Calculated properties

| formula | symmetry | case | method | remark | result | measured |
|---|---|---|---|---|---|---|
| Ge2SSe | - | sheet | r2SCAN | - | conduction band minimum below the vacuum level 3.2 eV | - |
| AlAuInAs3 | Cm | on the lattice of InGaAlAs3 | PW91 | - | electronic density of states near the Fermi level (within about 0.2 eV) 0.521 states/eV per atom | - |
| Pd7Gd2Si3 | P6/mmm | - | PBE+U | - | lattice parameter a 5.562 angstrom; cell parameter along the c axis 15.76 angstrom | - |
| Ni5PdFeRe | P4/mmm | - | PBE | - | net magnetic moment μ 0.6 μB/atom | - |
| 1T-PtSe2 | P-3m1 | -1.2% uniaxial strain along [1-100] | r2SCAN+D3(BJ)-ATM | doubtful: it relaxed to a cell whose proportions differ from the given one's by over 8% | strain energy Es 1.109 meV per atom; uniaxial stress (tension positive) -1.435 GPa | - |
| RbLaTi2O6 | P4/mmm | - | SevenNet-l3i5 (machine-learned potential) | without LO-TO splitting | highest Γ-point phonon frequency 690 cm-1 | - |
| NiPt3Ge2Si2 | Pm | - | PBEsol | - | electronic density of states near the Fermi level (within about 0.2 eV) 0.281 states/eV per atom | - |
| Zr2CaSrO6 | P4/mmm | - | PBE+U | - | cell volume per atom 14 A^3/atom | - |
| NiAs-type CuSn | P63/mmc | -3% uniaxial strain along [0001] | PBEsol | - | mean transverse normal strain 0.751 % | - |
| cubic perovskite CsCaBr3 | Pm-3m | - | TPSS | - | harmonic average of the effective mass of holes over crystal directions 1.385 m0 | - |
| Pb5Se3Te2 | C2/m | - | vdW-DF-cx | - | calculated bandgap energy 0.5 eV | - |
| Sc2La2Si3 | P-6m2 | on the lattice of La2Y2Si3 | PBEsol | - | electronic density of states near the Fermi level (within about 0.2 eV) 1.118 states/eV per atom | - |
| Ni6ZrSi6 | P6/mmm | - | TPSS | - | electronic density of states near the Fermi level (within about 0.4 eV) 0.561 states/eV per atom | - |
| AlBN2 | P-6m2 | - | r2SCAN+rVV10 | - | calculated density 2.423 g cm⁻³; average nearest-neighbor distance 1.654 angstrom; lattice parameter a 2.864 angstrom; cell parameter along the c axis 6.347 angstrom; mean distance d_avg of the 3 nearest atoms from the Al site 1.654 angstrom | - |
| Mg2SO | P4/mmm | -0.5% biaxial strain in the (001) plane | PBEsol | - | lattice parameter a 3.384 angstrom; cell parameter along the c axis 4.769 angstrom; calculated density 2.939 g cm⁻³; average nearest-neighbor distance 2.384 angstrom; shortest center-to-vertex distance in the S coordination polyhedron 2.384 angstrom; longest S bond length in the first coordination shell 2.393 angstrom | - |
| wurtzite CuCl | P63mc | - | RPBE | - | shear modulus (VRH average) 10.66 GPa; aggregate Young's modulus Y (VRH) 29.23 GPa; single-crystal elastic constant C11 50.95 GPa; single-crystal elastic constant C12 31.41 GPa; single-crystal elastic constant C13 28.19 GPa | CuCl (F-43m): shear modulus 8.9 GPa, Young's modulus 24.8 GPa |